Calculated properties

Formula & Symmetry & Method & Result \\
\hline
Pd4Pt5Ga4 & I4/m & r2SCAN meta-GGA & elastic tensor component C11 246 GPa; elastic tensor component C12 176 GPa; elastic tensor component C13 164 GPa; elastic tensor component C33 260 GPa; elastic tensor component C44 51.9 GPa; elastic tensor component C66 51.3 GPa \\
Ba5P5I3 & C2/m & r2SCAN+rVV10 & elastic tensor component C44 25.1 GPa; elastic tensor component C55 13.9 GPa; elastic tensor component C66 13.2 GPa; elastic tensor component C15 9.4 GPa; elastic tensor component C25 -3.8 GPa; elastic tensor component C35 -4.9 GPa \\
BaCaSb₂Zn & Cmc2₁ & r2SCAN+rVV10 & elastic tensor component C11 90.4 GPa; elastic tensor component C12 35.3 GPa; elastic tensor component C13 21.8 GPa; elastic tensor component C22 76.6 GPa; elastic tensor component C23 18.3 GPa; elastic tensor component C33 61.8 GPa \\
Nb7Se12 & C2/m & r2SCAN+rVV10 & elastic tensor component C11 159 GPa; elastic tensor component C12 40.8 GPa; elastic tensor component C13 20.5 GPa; elastic tensor component C22 160 GPa; elastic tensor component C23 20.6 GPa; elastic tensor component C33 79.4 GPa \\
MgPtSi & Pnma & r2SCAN meta-GGA & elastic tensor component C11 156 GPa; elastic tensor component C12 88.4 GPa; elastic tensor component C13 107 GPa; elastic tensor component C22 180 GPa; elastic tensor component C23 140 GPa; elastic tensor component C33 203 GPa \\
As₇Mg₆Ni₁₆ & Fm3̄m & r2SCAN meta-GGA & elastic tensor component C11 234 GPa; elastic tensor component C12 109 GPa; elastic tensor component C44 59.7 GPa \\
La₃O₃S & R3̄ & r2SCAN meta-GGA & elastic tensor component C11 154 GPa; elastic tensor component C12 72.6 GPa; elastic tensor component C13 56.6 GPa; elastic tensor component C33 133 GPa; elastic tensor component C44 50.9 GPa; elastic tensor component C14 0.1 GPa \\
FNZn₂ & I4̄2d & r2SCAN meta-GGA & elastic tensor component C11 92.6 GPa; elastic tensor component C12 90.0 GPa; elastic tensor component C13 86.2 GPa; elastic tensor component C33 159 GPa; elastic tensor component C44 41.3 GPa; elastic tensor component C66 41.5 GPa \\
AuF₄K & I4/mcm & r2SCAN meta-GGA & elastic tensor component C11 34.9 GPa; elastic tensor component C12 20.6 GPa; elastic tensor component C13 24.0 GPa; elastic tensor component C33 46.8 GPa; elastic tensor component C44 13.4 GPa; elastic tensor component C66 13.6 GPa \\
FeZr₅ & C2/m & r2SCAN meta-GGA & elastic tensor component C11 162 GPa; elastic tensor component C12 64.7 GPa; elastic tensor component C13 62.2 GPa; elastic tensor component C22 170 GPa; elastic tensor component C23 71.1 GPa; elastic tensor component C33 146 GPa \\
F₈MoV₂ & C2/m & r2SCAN+U & elastic tensor component C44 25.6 GPa; elastic tensor component C55 17.6 GPa; elastic tensor component C66 24.7 GPa; elastic tensor component C15 -20.3 GPa; elastic tensor component C25 7.3 GPa; elastic tensor component C35 -3.8 GPa \\
Ba₂InSi & Amm2 & r2SCAN meta-GGA & elastic tensor component C44 16.0 GPa; elastic tensor component C55 13.0 GPa; elastic tensor component C66 28.5 GPa \\